DFT results

A surface Hf atom (bonded to 6 O, and to O of the adsorbate; 0.9 Å below the adsorbate-free surface's top heavy atom; one of 2 alike) beside intact adsorbed CoCp(CO)2 on bare monoclinic HfO2(-111) (coverage 0.76 per nm²) was studied in r2SCAN ΔSCF on r2SCAN+rVV10 geometries (remark: its lab check passed, but had no case like this; its calibration, in a metal, may not carry over; less sure, as electrons probably drifted into a level that the hole pulls down; less sure for a transition metal in a compound), where its Hf 4f7/2 core ionization energy (relative to the vacuum level of the surface with no adsorbate, calibrated using one experimental peak) equals 21.60 eV.